orthorhombic ordered AlAs0.4Sb0.6 (Imm2, no. 44) by DFT (PBEsol) → bulk modulus 60 GPa
orthorhombic Ti4N3 (Cmmm, no. 65) by HSE06 hybrid DFT → bulk modulus 251 GPa
orthorhombic MoTaW4 (Cmmm, no. 65) by EAM (force field) → bulk modulus 279 GPa
tetragonal Cs2CaMgSb2 (P-4m2, no. 115) by PET-MAD-S 1.6 (machine-learned potential) → bulk modulus 19 GPa
hexagonal BaCdCu (P-6m2, no. 187) by BLYP → bulk modulus 38 GPa
orthorhombic Cu5Si (Cmmm, no. 65) by DFT (PBEsol) → bulk modulus 169 GPa
tetragonal LaAgO (P4/nmm, no. 129) by HISS → bulk modulus 59 GPa
orthorhombic Hf2TaIrO8 (Cmm2, no. 35) by r2SCAN meta-GGA → bulk modulus 250 GPa